Calculated properties

| crystal | symmetry | case | functional | remark | result |
|---|---|---|---|---|---|
| CuAuPdY3Mg3 | P3, no. 143 | neutral missing yttrium atom (v_Y), periodic cell with 27 atoms | r2SCAN meta-GGA | - | average outward movement of the atoms coordinating the defect site -0.057 angstrom; max. displacement of host atoms 0.382 angstrom |
| nickel mercury fluoride NiHgF6 | R-3, no. 148 | neutral missing nickel atom (v_Ni), periodic cell with 32 atoms | r2SCAN meta-GGA | - | average outward movement of the atoms coordinating the defect site 0.223 angstrom; max. displacement of host atoms 0.335 angstrom |
| V-Cr-Fe compound V4CrFe3 | P4/mmm, no. 123 | neutral iron-on-chromium antisite defect (Fe_Cr), periodic cell with 32 atoms | GGA-PBEsol | - | average outward movement of the atoms coordinating the defect site 0.009 angstrom; max. displacement of host atoms 0.040 angstrom |
| BiTeS2O | P4/nmm, no. 129 | neutral tellurium-on-bismuth antisite defect (Te_Bi), periodic cell with 40 atoms | r2SCAN meta-GGA | - | average outward movement of the atoms coordinating the defect site -0.134 angstrom; max. displacement of host atoms 0.145 angstrom |
| ordered CuGaSe0.5Te1.5 | C2, no. 5 | neutral missing selenium atom (v_Se), periodic cell with 32 atoms | r2SCAN meta-GGA | - | average outward movement of the atoms coordinating the defect site 0.105 angstrom; max. displacement of host atoms 0.732 angstrom |
| Ti-Co-Pd-Ga compound TiCoPdGa | I-4m2, no. 119 | neutral missing titanium atom (v_Ti), periodic cell with 32 atoms | r2SCAN meta-GGA | - | average outward movement of the atoms coordinating the defect site -0.023 angstrom; max. displacement of host atoms 0.107 angstrom |
| Ag2MgTeSe4 | Imma, no. 74 | neutral missing magnesium atom (v_Mg), periodic cell with 32 atoms | r2SCAN meta-GGA | - | average outward movement of the atoms coordinating the defect site 0.203 angstrom; max. displacement of host atoms 0.288 angstrom |
| Ru-Pt-Ni-Al compound RuPtNiAl3 | P4mm, no. 99 | neutral missing platinum atom (v_Pt), periodic cell with 24 atoms | r2SCAN meta-GGA | - | average outward movement of the atoms coordinating the defect site -0.035 angstrom; max. displacement of host atoms 0.091 angstrom |
| Mg-W-Pd compound Mg2WPd9 | P4/mmm, no. 123 | neutral missing magnesium atom (v_Mg), periodic cell with 48 atoms | r2SCAN meta-GGA | - | average outward movement of the atoms coordinating the defect site -0.026 angstrom; max. displacement of host atoms 0.042 angstrom |
| ordered In0.6Al0.4N | I-4m2, no. 119 | neutral missing aluminum atom (v_Al), periodic cell with 50 atoms | r2SCAN meta-GGA | - | average outward movement of the atoms coordinating the defect site 0.462 angstrom; max. displacement of host atoms 0.465 angstrom |
| Pb2Sn8Se5Te5 | P1 | neutral Pb vacancy (next to 6 Se), 40-atom cell | r2SCAN meta-GGA | - | average outward movement of the atoms coordinating the defect site 0.050 angstrom; max. displacement of host atoms 0.290 angstrom |
| scandium hafnium nitride ScHfN | P3m1, no. 156 | neutral hafnium-on-scandium antisite defect (Hf_Sc), periodic cell with 27 atoms | r2SCAN meta-GGA | - | average outward movement of the atoms coordinating the defect site -0.022 angstrom; max. displacement of host atoms 0.030 angstrom |
| KHgC2N2I | Cmcm | neutral I-on-Hg antisite, 28-atom cell | r2SCAN meta-GGA | - | average outward movement of the atoms coordinating the defect site 0.221 angstrom; max. displacement of host atoms 0.283 angstrom |
| GaGeSb | P-3m1 | neutral Sb vacancy, 24-atom cell | GGA-PBEsol | - | average outward movement of the atoms coordinating the defect site -0.172 angstrom; max. displacement of host atoms 0.605 angstrom |
| NaIn2GaF6 | Fm-3m | neutral In-on-Ga antisite, 40-atom cell | r2SCAN meta-GGA | - | average outward movement of the atoms coordinating the defect site 0.156 angstrom; max. displacement of host atoms 0.156 angstrom |
| Mg-Au-Al compound MgAu14Al | P4/mmm, no. 123 | neutral missing gold atom (v_Au) (site 5 of 5), periodic cell with 32 atoms | r2SCAN meta-GGA | - | average outward movement of the atoms coordinating the defect site -0.063 angstrom; max. displacement of host atoms 0.186 angstrom |
| ordered InP0.25As0.75 | Pmn2_1, no. 31 | neutral missing arsenic atom (v_As) (site 2 of 3), periodic cell with 32 atoms | r2SCAN meta-GGA | - | average outward movement of the atoms coordinating the defect site -0.299 angstrom; max. displacement of host atoms 0.499 angstrom |
| Cr-Fe-Al compound CrFe5Al4 | P4/mmm, no. 123 | neutral missing aluminum atom (v_Al) (8-fold site), periodic cell with 40 atoms | GGA-PBEsol | - | average outward movement of the atoms coordinating the defect site -0.172 angstrom; max. displacement of host atoms 0.217 angstrom |
| Hf2ZrTiSi8 | C222 | neutral Si vacancy (next to 2 Hf, 9 Si, 1 Ti and 2 Zr), 24-atom cell | r2SCAN meta-GGA | - | average outward movement of the atoms coordinating the defect site -0.014 angstrom; max. displacement of host atoms 0.138 angstrom |
| Hf8C3N3S2 | P-3m1 | neutral C-on-S antisite, 48-atom cell | r2SCAN meta-GGA | - | average outward movement of the atoms coordinating the defect site -0.187 angstrom; max. displacement of host atoms 0.207 angstrom |
| Mg-Ti-Ir-Rh compound MgTiIrRh | F-43m, no. 216 | neutral rhodium-on-magnesium antisite defect (Rh_Mg), periodic cell with 32 atoms | r2SCAN meta-GGA | - | average outward movement of the atoms coordinating the defect site 0.037 angstrom; max. displacement of host atoms 0.061 angstrom |
| Ga3BNP3 | Amm2, no. 38 | neutral missing phosphorus atom (v_P) (next to 2 B), periodic cell with 32 atoms | r2SCAN meta-GGA | doubtful: the result may have an error that comes from the set-up or the analysis | average outward movement of the atoms coordinating the defect site 0.428 angstrom |
| cesium sodium vanadium oxide Cs2NaVO4 | P2_1/m, no. 11 | neutral missing cesium atom (Va_Cs) (7-fold site), periodic cell with 32 atoms | r2SCAN meta-GGA | - | average outward movement of the atoms coordinating the defect site 0.099 angstrom; max. displacement of host atoms 0.351 angstrom |
| In7P6Sb | R3m | neutral P vacancy (site 2 of 6), 42-atom cell | r2SCAN meta-GGA | - | average outward movement of the atoms coordinating the defect site -0.275 angstrom; max. displacement of host atoms 0.452 angstrom |
| yttrium iron germanide YFeGe2 | R-3m, no. 166 | neutral germanium-on-iron antisite defect (Ge_Fe), periodic cell with 32 atoms | r2SCAN meta-GGA | not the ground state | average outward movement of the atoms coordinating the defect site 0.185 angstrom; max. displacement of host atoms 0.187 angstrom |
| Sn3TiS4Se4 | Pm, no. 6 | neutral missing sulfur atom (v_S) (site 1 of 4), periodic cell with 24 atoms | r2SCAN+D3(BJ) | - | average outward movement of the atoms coordinating the defect site 0.033 angstrom; max. displacement of host atoms 0.566 angstrom |
| Zr-Cu-Al compound ZrCu7Al5 | C2, no. 5 | neutral missing aluminum atom (v_Al) (next to 6 Al, 7 Cu and 1 Zr), periodic cell with 26 atoms | r2SCAN meta-GGA | - | average outward movement of the atoms coordinating the defect site -0.006 angstrom; max. displacement of host atoms 0.116 angstrom |
| Rb2TeN2 | C2/c, no. 15 | neutral missing tellurium atom (v_Te), periodic cell with 30 atoms | r2SCAN meta-GGA | - | average outward movement of the atoms coordinating the defect site -0.280 angstrom; max. displacement of host atoms 1.232 angstrom |
| ordered Si0.5Ge0.5 | R3, no. 146 | neutral germanium-on-silicon antisite defect (Ge_Si) (next to 4 Ge), periodic cell with 32 atoms | r2SCAN meta-GGA | - | average outward movement of the atoms coordinating the defect site 0.044 angstrom; max. displacement of host atoms 0.046 angstrom |
| lanthanum platinum indium germanide La2Pt3InGe4 | P-4m2, no. 115 | neutral missing germanium atom (v_Ge) (site 1 of 3), periodic cell with 30 atoms | r2SCAN meta-GGA | - | average outward movement of the atoms coordinating the defect site 0.013 angstrom; max. displacement of host atoms 0.093 angstrom |
| Ru-Rh-Co-Al compound RuRhCoAl | P3m1, no. 156 | neutral aluminum-on-ruthenium antisite defect (Al_Ru), periodic cell with 36 atoms | GGA-PBEsol | - | average outward movement of the atoms coordinating the defect site 0.034 angstrom; max. displacement of host atoms 0.071 angstrom |
| zirconium platinum germanide Zr2PtGe2 | P4/mbm, no. 127 | neutral missing platinum atom (v_Pt), periodic cell with 30 atoms | r2SCAN meta-GGA | - | average outward movement of the atoms coordinating the defect site -0.107 angstrom; max. displacement of host atoms 0.108 angstrom |